DFT results

ωB97X-D3(BJ) gives the gas-phase abstraction RhCl3 + H → RhCl2 + HCl (remark: a ground state's spin is unsure) an entropy change of the reaction at 298 K and 1 bar of 29.6 J/(mol K) and a ZPE correction to ΔH_rxn of 13.8 kJ mol⁻¹.

ωB97X-D3(BJ) gives the gas-phase ligand exchange NbF5 + SiH2Cl2 → NbHF4 + SiHCl2F an entropy change of the reaction at 298 K and 1 bar of 14.1 J/(mol K) and a ZPE correction to ΔH_rxn of 0.2 kJ mol⁻¹.

ωB97X-D3(BJ) predicts that the gas-phase silylation IrCp(CO)2 + SiH4 → Ir(SiH3)(CO)2 + CpH has an entropy change of the reaction at 298 K and 1 bar of 46.8 J/(mol K) and a ZPE correction to ΔH_rxn of 4.3 kJ mol⁻¹.

ωB97X-D3(BJ) gives the homogeneous gas reaction in which MoF6 and Al(C2H5)3 swap ligands to yield Mo(C2H5)F5 and Al(C2H5)2F an entropy change of the reaction at 298 K and 1 bar of 25.8 J/(mol K) and a ZPE correction to ΔH_rxn of 5.5 kJ mol⁻¹.

ωB97X-D3(BJ) predicts that the homogeneous gas reaction in which WF6 and SiCl4 swap ligands to yield WClF5 and SiCl3F has an entropy change of the reaction at 298 K and 1 bar of 25.6 J/(mol K) and a ZPE correction to ΔH_rxn of 0.4 kJ mol⁻¹.

ωB97X-D3(BJ) gives the vapor-phase oxidative addition (OA) step Co(CO)2(NO) + HI → CoHI(CO)2(NO) (remark: spin-contaminated; the path may end in a higher isomer of the product) an entropy change of the reaction at 298 K and 1 bar of -155.3 J/(mol K) and a ZPE correction to ΔH_rxn of 11.8 kJ mol⁻¹.

ωB97X-D3(BJ) predicts that the gas-phase reaction NH3 + Si(OCH3)(OSiH3)3 → Si(OH)(OSiH3)3 + CH3NH2 (second reactant: a molecular model of a methoxy group; surface modeled: silica) has an entropy change of the reaction at 298 K and 1 bar of 14.7 J/(mol K) and a ZPE correction to ΔH_rxn of 3.0 kJ mol⁻¹.

ωB97X-D3(BJ) predicts that the gas-phase reaction Hf(CH3O)(MeCp)2(CH3) + cyclo[NHSiH2NHSiH2] → Hf(cyclo[NSiH2NHSiH2])(CH3O)(MeCp)(CH3) + MeCpH (second reactant: a molecular model of a silazane ring of two Si; surface modeled: silicon nitride; MeCpH: 1-methylcyclopentadiene) (remark: a structure keeps a stray imaginary mode) has an entropy change of the reaction at 298 K and 1 bar of 40.2 J/(mol K) and a ZPE correction to ΔH_rxn of -6.4 kJ mol⁻¹.